Calculated properties

At the r2SCAN+rVV10 level, GeS2 (P42/nmc) shows a root-mean-square displacement of Ge along one axis at 298 K of 0.108 angstrom and a root-mean-square displacement of S along one axis at 298 K of 0.117 angstrom.

According to r2SCAN meta-GGA, ordered Mg0.9375Zn0.0625O (P4/mmm) has a root-mean-square displacement of Mg along one axis at 298 K of 0.063 angstrom, a root-mean-square displacement of Zn along one axis at 298 K of 0.066 angstrom and a root-mean-square displacement of O along one axis at 298 K of 0.063 angstrom.

According to r2SCAN meta-GGA, Pd5ZnSe (P4/mmm) has a root-mean-square displacement of Pd along one axis at 298 K of 0.087 angstrom, a root-mean-square displacement of Zn along one axis at 298 K of 0.096 angstrom and a root-mean-square displacement of Se along one axis at 298 K of 0.080 angstrom.

At the r2SCAN meta-GGA level, the calcium gadolinium oxide CaGd2O4 (Pnma) shows a root-mean-square displacement of Ca along one axis at 298 K of 0.098 angstrom, a root-mean-square displacement of Gd along one axis at 298 K of 0.069 angstrom and a root-mean-square displacement of O along one axis at 298 K of 0.088 angstrom.

According to r2SCAN+rVV10, vacancy-ordered double perovskite caesium hexachloroplatinate has a root-mean-square displacement of Cs along one axis at 298 K of 0.147 angstrom, a root-mean-square displacement of Pt along one axis at 298 K of 0.118 angstrom and a root-mean-square displacement of Cl along one axis at 298 K of 0.146 angstrom.

At the r2SCAN meta-GGA level, SrBiO2Br (Cmcm) shows a root-mean-square displacement of Sr along one axis at 298 K of 0.100 angstrom, a root-mean-square displacement of Bi along one axis at 298 K of 0.090 angstrom, a root-mean-square displacement of O along one axis at 298 K of 0.102 angstrom and a root-mean-square displacement of Br along one axis at 298 K of 0.134 angstrom.

According to r2SCAN meta-GGA, the strontium iridium boride SrIr2B2 (Fddd) has a root-mean-square displacement of Sr along one axis at 298 K of 0.082 angstrom, a root-mean-square displacement of Ir along one axis at 298 K of 0.058 angstrom and a root-mean-square displacement of B along one axis at 298 K of 0.077 angstrom.

At the r2SCAN meta-GGA level, the rubidium scandium oxide RbScO2 (R-3m) shows a root-mean-square displacement of Rb along one axis at 298 K of 0.092 angstrom, a root-mean-square displacement of Sc along one axis at 298 K of 0.067 angstrom and a root-mean-square displacement of O along one axis at 298 K of 0.076 angstrom.

At the r2SCAN meta-GGA level, langasite-type Ba3Zn3TeO14P2 shows a root-mean-square displacement of Ba along one axis at 298 K of 0.094 angstrom, a root-mean-square displacement of Zn along one axis at 298 K of 0.092 angstrom, a root-mean-square displacement of P along one axis at 298 K of 0.078 angstrom, a root-mean-square displacement of Te along one axis at 298 K of 0.079 angstrom and a root-mean-square displacement of O along one axis at 298 K of 0.110 angstrom.

According to r2SCAN+U, ZnMn2O6 (P-31m) has a root-mean-square displacement of Zn along one axis at 298 K of 0.085 angstrom, a root-mean-square displacement of Mn along one axis at 298 K of 0.072 angstrom and a root-mean-square displacement of O along one axis at 298 K of 0.085 angstrom.

At the r2SCAN meta-GGA level, the cadmium aluminum oxide CdAl4O7 (C2/c) shows a root-mean-square displacement of Cd along one axis at 298 K of 0.081 angstrom, a root-mean-square displacement of Al along one axis at 298 K of 0.071 angstrom and a root-mean-square displacement of O along one axis at 298 K of 0.086 angstrom.

At the r2SCAN+rVV10 level, NaCl-type potassium bromide shows a root-mean-square displacement of K along one axis at 298 K of 0.163 angstrom and a root-mean-square displacement of Br along one axis at 298 K of 0.161 angstrom.

At the r2SCAN meta-GGA level, the calcium aluminum phosphide Ca3AlP3 (Cmce) shows a root-mean-square displacement of Ca along one axis at 298 K of 0.105 angstrom, a root-mean-square displacement of Al along one axis at 298 K of 0.089 angstrom and a root-mean-square displacement of P along one axis at 298 K of 0.097 angstrom.

At the r2SCAN+U level, the sodium chromium fluoride Na2CrF4 (P21/c) shows a root-mean-square displacement of Na along one axis at 298 K of 0.124 angstrom, a root-mean-square displacement of Cr along one axis at 298 K of 0.097 angstrom and a root-mean-square displacement of F along one axis at 298 K of 0.121 angstrom.

According to r2SCAN meta-GGA, ordered Rb0.5K0.5NO3 (C2/c) has a root-mean-square displacement of Rb along one axis at 298 K of 0.182 angstrom, a root-mean-square displacement of K along one axis at 298 K of 0.173 angstrom, a root-mean-square displacement of N along one axis at 298 K of 0.177 angstrom and a root-mean-square displacement of O along one axis at 298 K of 0.216 angstrom.

According to r2SCAN+U, the calcium manganese oxide CaMn2O4 (Pbcm) has a root-mean-square displacement of Ca along one axis at 298 K of 0.074 angstrom, a root-mean-square displacement of Mn along one axis at 298 K of 0.070 angstrom and a root-mean-square displacement of O along one axis at 298 K of 0.076 angstrom.

According to r2SCAN meta-GGA, thulium sesquisulfide (Tm2S3) (Ia-3) has a root-mean-square displacement of Tm along one axis at 298 K of 0.085 angstrom and a root-mean-square displacement of S along one axis at 298 K of 0.088 angstrom.

According to r2SCAN+rVV10, sodium tricyanomelaminate trihydrate (C6H6N9Na3O3) (P-62c) has a root-mean-square displacement of Na along one axis at 298 K of 0.140 angstrom, a root-mean-square displacement of C along one axis at 298 K of 0.112 angstrom, a root-mean-square displacement of O along one axis at 298 K of 0.150 angstrom, a root-mean-square displacement of N along one axis at 298 K of 0.129 angstrom and a root-mean-square displacement of H along one axis at 298 K of 0.206 angstrom.

At the r2SCAN meta-GGA level, PuB2H8 (R-3m) shows a root-mean-square displacement of Pu along one axis at 298 K of 0.109 angstrom, a root-mean-square displacement of B along one axis at 298 K of 0.112 angstrom and a root-mean-square displacement of H along one axis at 298 K of 0.178 angstrom.

According to r2SCAN meta-GGA, CsCN5 (P21/c) has a root-mean-square displacement of Cs along one axis at 298 K of 0.162 angstrom, a root-mean-square displacement of C along one axis at 298 K of 0.133 angstrom and a root-mean-square displacement of N along one axis at 298 K of 0.154 angstrom.

According to r2SCAN meta-GGA, the lead holmium sulfide PbHo2S4 (Pnma) has a root-mean-square displacement of Pb along one axis at 298 K of 0.167 angstrom, a root-mean-square displacement of Ho along one axis at 298 K of 0.093 angstrom and a root-mean-square displacement of S along one axis at 298 K of 0.096 angstrom.

At the r2SCAN meta-GGA level, copper iron tin sulfide (Cu2FeSnS4) (P-42m) shows a root-mean-square displacement of Cu along one axis at 298 K of 0.123 angstrom, a root-mean-square displacement of Fe along one axis at 298 K of 0.101 angstrom, a root-mean-square displacement of Sn along one axis at 298 K of 0.093 angstrom and a root-mean-square displacement of S along one axis at 298 K of 0.097 angstrom.

According to r2SCAN meta-GGA, Heusler InAg2Nd has a root-mean-square displacement of Nd along one axis at 298 K of 0.112 angstrom, a root-mean-square displacement of Ag along one axis at 298 K of 0.143 angstrom and a root-mean-square displacement of In along one axis at 298 K of 0.102 angstrom.

At the r2SCAN meta-GGA level, Ag2SiSe3 (P21/c) shows a root-mean-square displacement of Ag along one axis at 298 K of 0.190 angstrom, a root-mean-square displacement of Si along one axis at 298 K of 0.115 angstrom and a root-mean-square displacement of Se along one axis at 298 K of 0.131 angstrom.